| Compound | Space group | System | experiment | Functional | Result |
|---|---|---|---|---|---|
| Hf2S3Te | No. 156 | - | - | LDA (VWN) | DOS near E_F (about ±0.2 eV) 0.239 states/eV per atom |
| Zr2S | No. 194 | uniaxial strain ∥ [0001]: -1.5% | - | LDA | DOS near E_F (about ±0.2 eV) 0.385 states/eV per atom; strain energy per atom 2.865 meV/atom; axial stress under uniaxial loading (tensile positive) -3.433 GPa |
| Lu2HfN3 | No. 164 | - | - | r2SCAN | DOS near E_F (about ±0.2 eV) 0.160 states/eV per atom |
| In3GaS4Te2 | Cm | - | - | PBEsol | DOS near E_F (about ±0.2 eV) 0.083 states/eV per atom |
| BP | No. 194 | - | - | vdW-DF3-opt2 | DOS near E_F (about ±0.2 eV) 0.281 states/eV per atom; Fermi velocity averaged over the Fermi surface 10.55 10⁵ m/s; energy relative to zinc blende 1182 meV/atom |
| Zn4AuCu | No. 123 | - | - | HSE12s | DOS near E_F (about ±0.2 eV) 0.180 states/eV per atom |
| Zr2CAs | No. 160 | - | - | rVV10 | DOS near E_F (about ±0.2 eV) 0.692 states/eV per atom; Fermi velocity averaged over the Fermi surface 3.365 10⁵ m/s |
| Ta2NbSi2 | No. 127 | - | - | HISS | DOS near E_F (about ±0.2 eV) 0.418 states/eV per atom |
| B2 CoFe | Pm-3m | -3% biaxial strain in the (111) plane, other dimensions held | unstrained CoFe (Pm-3m): ordered moment 2.9 μB (for Fe, ordered alloy, neutron diffraction and magnetometer) | r2SCAN | DOS near E_F (about ±0.2 eV) 0.404 states/eV per atom; Fermi velocity averaged over the Fermi surface 5.935 10⁵ m/s; spin polarization near E_F -36.77 %; largest single-site spin moment (m_max) 3.024 μ_B; strain energy per atom 35.20 meV/atom; average in-plane stress (tensile positive) -17.64 GPa |
| HfZrRu2Sb2 | No. 115 | +2.4% [110] uniaxial strain, lateral dimensions fixed | - | vdW-DF3-opt1 | DOS near E_F (about ±0.2 eV) 1.336 states/eV per atom; strain energy per atom 7.437 meV/atom; axial stress under uniaxial loading (tensile positive) 4.992 GPa |
| Si7C | Amm2 | on the lattice of Ge7C | - | LAK | DOS near E_F (about ±0.2 eV) 0.025 states/eV per atom |
| BaAu2Sb2 | No. 11 | - | - | r2SCAN | DOS near E_F (about ±0.2 eV) 0.344 states/eV per atom |
| VRuIrGa | No. 216 | - | - | HSE06 | DOS near E_F (about ±0.2 eV) 0.518 states/eV per atom; spin polarization near E_F 95.86 %; G_VRH 147.3 GPa; E_Hill 374.3 GPa; elastic stiffness coefficient c11 443.4 GPa; elastic stiffness coefficient c12 185.7 GPa |
| Pd2CuSn4 | R-3m | +1.6% biaxial strain in the (10-10) plane | - | HSE06 | DOS near E_F (about ±0.2 eV) 0.293 states/eV per atom; strain energy per atom 3.939 meV/atom; average in-plane stress (tensile positive) 1.895 GPa |
| HfAsSb | No. 129 | - | - | TM | DOS near E_F (about ±0.2 eV) 0.329 states/eV per atom |
| A15 V3Ge | No. 223 | +2.4% [110] uniaxial strain, lateral dimensions fixed | - | WC | DOS near E_F (about ±0.2 eV) 1.536 states/eV per atom |